Ge2 Ta1 V2 Zr1 (space group P4mm, No. 99); r2SCAN meta-GGA; formation energy: -0.59 eV per atom
Ag1 Cu1 Fe2 Pd4 (space group P4/mmm, No. 123), SL with (m, n) = (2, 2); DFT (PBEsol); formation energy: -0.07 eV per atom
Mn2FeGe (space group F-43m); DFT (PBEsol) (remark: doubtful); formation energy: -0.18 eV per atom
Au1 Ba2 Pt2 Sr2 Zn1 (space group P3m1, No. 156), SL with (m, n) = (4, 4); HSE06 hybrid DFT (remark: doubtful: it includes the strain energy of another functional's geometry); formation energy: -0.62 eV per atom
RuN2 (space group Pnnm); DFT-LDA; formation energy: -0.06 eV per atom
Co1 Mn1 Si1 (space group P6$_{3}$/mmc, No. 194); MACE-MPA-0 (machine-learned potential); formation energy: -0.45 eV per atom
B1 Ga1 Mn1 (space group C2/m, No. 12); r2SCAN+rVV10; formation energy: -0.07 eV per atom
Ga2 La2 N2 Pd1 Pt1 (space group P2$_{1}$/m, No. 11), SL with (m, n) = (2, 2); PET-OMat-S (machine-learned potential); formation energy: -1.00 eV per atom
Ba1 Co1 Fe1 P2 (space group I$\bar{4}$m2, No. 119); DFT (PBEsol); formation energy: -0.95 eV per atom
A15 Mo$_{3}$Al; DFT (PBEsol); formation energy: -0.24 eV per atom
Nb5 Ru1 Si2 (space group P$\bar{4}$m2, No. 115); HSE06 hybrid DFT; formation energy: -0.59 eV per atom
La1 Lu1 O3 (space group P2/m, No. 10), SL with (m, n) = (1, 1); MACE-MPA-0 (machine-learned potential); formation energy: -3.63 eV per atom
Mg2 P2 Sr1 (space group I4/mmm, No. 139); RPA@r2SCAN; formation energy: -1.03 eV per atom
Ca1 S1 Se1 Y1 (space group P4mm, No. 99), SL with (m, n) = (4, 4); DFT (PBEsol); formation energy: -2.05 eV per atom
Ba1 F2 Pb1 Sb2 Zn2 (space group P4mm, No. 99), SL with (m, n) = (1, 1); DFT (PBEsol); formation energy: -1.30 eV per atom
Cu3 Si1 Sr1 (space group P4/nmm, No. 129); SevenNet-0 (machine-learned potential); formation energy: -0.25 eV per atom
ordered Mg$_{0.5}$Cd$_{0.5}$GeP$_{2}$ (space group R3m, No. 160), SL with (m, n) = (1, 1); PET-MAD-S 1.6 (machine-learned potential); formation energy: -0.14 eV per atom
ordered HfTe$_{0.5}$Se$_{0.5}$ (space group Pmc2$_{1}$, No. 26); HSE06 hybrid DFT; formation energy: -0.95 eV per atom
Ir2 Si1 (space group Pnma, No. 62); MS1 (remark: doubtful: it includes the strain energy of another functional's geometry); formation energy: -0.38 eV per atom
Al1 Pd3 (space group Pm$\bar{3}$m, No. 221); r2SCAN meta-GGA; formation energy: -0.61 eV per atom
ordered NbTaAl$_{0.5}$Ga$_{0.5}$ (space group P$\bar{6}$m2, No. 187), SL with (m, n) = (1, 1); DFT (PBEsol); formation energy: -0.18 eV per atom
L11 PtAg (space group R-3m); DFT (PBEsol); formation energy: -0.04 eV per atom
ordered Hg$_{0.5}$Cd$_{0.5}$Se (space group I$\bar{4}$2d, No. 122); r2SCAN meta-GGA; formation energy: -0.49 eV per atom
ordered Hf$_{2}$OsAl$_{1.5}$In$_{1.5}$ (space group P$\bar{6}$m2, No. 187), SL with (m, n) = (1, 1); r2SCAN meta-GGA; formation energy: -0.32 eV per atom
B1 Ni1 Pd1 (space group P4/nbm, No. 125), SL with (m, n) = (2, 2); DFT (PBEsol); formation energy: -0.20 eV per atom
Bi1 Cd1 Sb1 Zn2 (space group P3m1, No. 156), SL with (m, n) = (3, 3); DFT (PBEsol); formation energy: 0.08 eV per atom
C2 La2 Mg1 (space group I4/mmm, No. 139); r2SCAN meta-GGA; formation energy: -0.02 eV per atom
ordered Nb$_{2}$Co$_{3}$Si$_{0.5}$Ge$_{0.5}$ (space group P$\bar{3}$m1, No. 164), SL with (m, n) = (1, 1); DFT (PBEsol); formation energy: -0.46 eV per atom
Co1 Mn1 Zn2 (space group P4/mmm, No. 123); RPA@PBEsol (remark: doubtful: it includes the strain energy of another functional's geometry); formation energy: -0.05 eV per atom
In1 Ru1 Sn1 (space group P4/nbm, No. 125), SL with (m, n) = (2, 2); MACE-MPA-0 (machine-learned potential); formation energy: -0.11 eV per atom
CaLaSe2 (space group P4/mmm); WC (remark: doubtful: it includes the strain energy of another functional's geometry); formation energy: -2.00 eV per atom
antiperovskite Ba$_{3}$SnO; SOGGA; formation energy: -1.49 eV per atom